| Compound | Space group | Case | Functional | Remark | ¹¹⁵In isotropic hyperfine constant [MHz] | Axial hyperfine parameter b for indium-115 (with A∥ = a + 2b) [MHz] |
|---|---|---|---|---|---|---|
| bixbyite indium oxide | Ia3̄, #206 | substitutional Pd on the In site, charge 0, spin 1/2, on the In site with 6 O at a mean 2.18 Å, about Ci symmetry, nucleus: In with 6 O at 2.12 to 2.23 Å, 3.81 Å from the atom with the most spin, mean of 2 alike | hybrid DFT (HSE06) | the isotropic part lacks core polarization | 7.47 | 0.40 |